## ordered BeTe0.5Se0.5 (Pmm2)
r2SCAN+rVV10 results
ΔEf: -0.7 eV/atom

## Hf3Tc4Zn (Im-3m)
r2SCAN meta-GGA results
ΔEf: -0.3 eV/atom

## WBeB (Cmcm)
r2SCAN meta-GGA results
ΔEf: 0.0 eV/atom

## TiWO5 (P-1)
r2SCAN+rVV10 results
ΔEf: -2.8 eV/atom

## Bi2Fe3O7 (P2_1)
r2SCAN+rVV10 results
ΔEf: -1.4 eV/atom

## CsCuS (Cmcm)
r2SCAN+rVV10 results
ΔEf: -0.9 eV/atom

## MgTe (magnesium telluride) (P-3m1)
r2SCAN+rVV10 results
ΔEf: -0.6 eV/atom
measured: MgTe (phase not stated): formation enthalpy -50 kcal/mol (298 K)

## IrTaNbO7 (R3m)
r2SCAN+rVV10 results
ΔEf: -2.1 eV/atom